Calculated properties

| formula | symmetry | system | method | remark | substitution energy [eV] |
|---|---|---|---|---|---|
| Ba2ZrTiO6 | P4mm | Cl substituting for O (next to 2 Zr), 1 in 24 | r²SCAN | doubtful: it includes the strain energy of another functional's geometry | 4.97 |
| RuCu2Al6 | P-3m1 | Fe_{Ru}, 1 out of 4 | GGA-PBE | - | 0.82 |
| Pd6GeSi2 | P31m | Li_{Pd} (11-fold site), 1 out of 18 | PET-OMat-S (machine-learned potential) | - | -0.12 |
| ordered Hf0.5Zr0.5N | P-6m2 | Sc_{Zr}, 1 out of 9 | r²SCAN | - | -0.19 |
| ordered AlP0.5As0.5 | P-4m2 | Se_{As}, 1 out of 8 | PET-MAD-S 1.6 (machine-learned potential) | - | -0.47 |
| antiperovskite Ca3NSb | - | Se_{Sb}, 1 out of 7 | SevenNet-l3i5 (machine-learned potential) | - | -0.66 |
| ordered Ge0.5SiSn0.5C | P3m1 | Al_{Si} (next to 4 C), 1 out of 8 | PET-OMat-S (machine-learned potential) | - | -0.90 |
| TiNb3Al2C2 | P3m1 | Ge_{Al} (next to 6 Al, 3 Nb and 3 Ti), 1 out of 8 | GGA-PBEsol | - | -0.33 |
| ordered Ga0.5Al0.5Sb | Pm | In_{Ga} (site 2 of 3), 1 out of 6 | SevenNet-0 (machine-learned potential) | - | 0.11 |
| ordered GaTe0.5Se0.5 | P-6m2 | Sb_{Te}, 1 out of 8 | PBE+D3 | doubtful: it includes the strain energy of another functional's geometry | 1.41 |
| Al2Se3 (dialuminum triselenide) | Cc | As_{Se} (site 1 of 3), 1 out of 18 | PET-OMat-S+D3(BJ) (machine-learned potential) | - | 1.93 |
| ordered Sc0.25In0.5Al0.25N | P-42m | Si_{Al}, 1 out of 4 | revPBE | doubtful: it includes the strain energy of another functional's geometry | 0.85 |
| Ti2PdZn | P4mm | Cu_{Zn}, 1 out of 8 | GGA-PBE | - | 0.17 |
| HgTe | F-43m | Cu substituting for Hg, 1 in 16 | r²SCAN | - | 0.36 |
| Ba2SnO4 (dibarium stannate) | I4/mmm | Ge_{Sn}, 1 out of 5 | GGA-PBE | - | 0.29 |
| ordered Ga0.5Al0.5P0.5Sb0.5 | I212121 | Sn_{Ga}, 1 out of 8 | GGA-PBE | doubtful | 1.01 |